Computed values

Crystal, Symmetry, System, Method, Remark, γ_surf [J m-2]
Sc₃Pd₂Cu, No. 164, "(101̄0) facet, d_slab = 4.0 Å", r2SCAN+SOC, doubtful: it includes the strain energy of another functional's geometry, 1.47
ordered In₀.₇₅Ga₀.₂₅Te, No. 166, "(112̄0) facet, d_slab = 6.4 Å", HISS, doubtful: it includes the strain energy of another functional's geometry, 0.27
Ti2CuAl4, R3m, "(11-20) surface, 7.0 Å film", DFT (PBEsol), -, 1.47
Ta₆W₅Al, No. 71, "(001) facet, d_slab = 13.6 Å", DFT (r2SCAN), -, 3.14
Mg₂Ag₃In, No. 65, "(010) facet, d_slab = 13.9 Å", DFT (PBEsol), -, 0.79
Li2PbF6, P-31m, "(11-20) surface, 5.0 Å film", PET-MAD-S 1.6 (machine-learned potential), -, 0.54
SrTiO₃ (strontium titanate), No. 148, "(101̄1) facet, d_slab = 8.9 Å", DFT (PBEsol), -, 0.74
InSnSb, No. 186, "(112̄0) facet, d_slab = 6.4 Å", PET-MAD-S 1.6 (machine-learned potential), -, 0.33
ordered In₀.₂₅Ga₀.₇₅P₀.₂₅As₀.₇₅, No. 160, "(112̄0) facet, d_slab = 10.1 Å", DFT (r2SCAN), -, 0.64
orthorhombic perovskite calcium iridate, -, "(001) facet, d_slab = 5.3 Å", DFT-LDA, doubtful: it includes the strain energy of another functional's geometry, 1.81
In₄NP₃, No. 156, "(112̄0) facet, d_slab = 8.0 Å", DFT (r2SCAN), -, 0.49
Nb₃W₂Mo₂, No. 166, "(101̄1) facet, d_slab = 11.5 Å", optPBE-vdW, doubtful: it includes the strain energy of another functional's geometry, 3.26
GdCu2Si2, I4/mmm, "(100) surface, 4.0 Å film", DFT (r2SCAN), doubtful: it includes the strain energy of another functional's geometry, 1.67
Ba₂MgSeO₆, No. 225, "(110) facet, d_slab = 5.6 Å", SOGGA, doubtful: it includes the strain energy of another functional's geometry, 1.17
V₅S₄, No. 87, "(101) facet, d_slab = 11.8 Å", HISS, doubtful: it includes the strain energy of another functional's geometry, 1.60
HfVGe, P4/nmm, "(100) surface, 14.6 Å film", vdW-DF3-opt1, doubtful: it includes the strain energy of another functional's geometry, 2.68
ordered In₀.₆Al₀.₄P, No. 5, "(100) facet, d_slab = 9.0 Å", DFT (r2SCAN), -, 1.57
Ba2CdB2O6, C2/m, "(100) surface, 4.2 Å film", mBEEF, doubtful: it includes the strain energy of another functional's geometry, 0.72
Ag3Te, Pm-3m, "(311) surface, 7.7 Å film", hybrid DFT (HSE06), doubtful: it includes the strain energy of another functional's geometry, 0.25
K2AgAuS2, C2/m, "(010) surface, 9.5 Å film", DFT (PBEsol), -, 0.19
CeCoC₂, No. 9, "(010) facet, d_slab = 7.8 Å", r2SCAN+rVV10, doubtful: it includes the strain energy of another functional's geometry, 1.72
YCo₄Sn₂Ge₄, No. 121, "(001) facet, d_slab = 12.5 Å", DFT (PBEsol), -, 1.42
Cr₅Al, No. 123, "(101) facet, d_slab = 10.9 Å", DFT (PBEsol), doubtful, 3.22
Cs₂BaCd₂Se₄, No. 12, "(010) facet, d_slab = 6.7 Å", hybrid DFT (HSE06), -, 0.45